Calculated properties

At the PBE+D3(BJ) level, AlB5N3P3 in No. 8 ((001) in-plane biaxial strain of -2.4%) shows a longest distance from B to its first shell of neighbours of 1.877 Å and a strain normal to the (001) plane of 1.200 %.
At the GGA-PBEsol level, Fe2MoB4 in No. 71 shows a longest distance from B to its first shell of neighbours of 2.063 Å.
According to GGA-PBEsol, FeNiB2 in Pmc21 has a longest distance from B to its first shell of neighbours of 2.150 Å.
According to GGA-PBEsol, Ba3B2N4 in No. 19 ((001) in-plane biaxial strain of +1.6%) has a longest distance from B to its first shell of neighbours of 1.356 Å and a strain normal to the (001) plane of -1.590 %.
At the r2SCAN+D3(BJ) level, InB7P8 in No. 25 (P = 1.5 GPa) shows a longest distance from B to its first shell of neighbours of 1.941 Å and a change in volume of -4.542 %.
According to PBE+D3(BJ), AlB7N8 in No. 44 (P = 3 GPa) has a longest distance from B to its first shell of neighbours of 1.509 Å and a change in volume of -6.971 %.
At the rev-vdW-DF2 level, Al3B5N8 in Pmm2 (at 2 GPa) shows a longest distance from B to its first shell of neighbours of 1.633 Å and a change in volume of -5.015 %.
At the GGA-PBE level, NiFe2B3 in No. 63 ((001) in-plane biaxial strain of -4.5%) shows a longest distance from B to its first shell of neighbours of 2.182 Å and a strain normal to the (001) plane of 4.911 %.
At the PBE+D3(BJ) level, B2NP in Pmm2 (at 0.5 GPa) shows a longest distance from B to its first shell of neighbours of 1.550 Å and a change in volume of -1.602 %.
According to GGA-PBEsol, V3B4 in Immm (+0.8% biaxial strain in the (001) plane) has a longest distance from B to its first shell of neighbours of 1.761 Å and a strain normal to the (001) plane of -0.290 %.
According to GGA-PBE, Fe3CoB4 in Imm2 has a longest distance from B to its first shell of neighbours of 1.801 Å.
At the GGA-PBE level, Ga2WB2 in No. 44 shows a longest distance from B to its first shell of neighbours of 1.707 Å.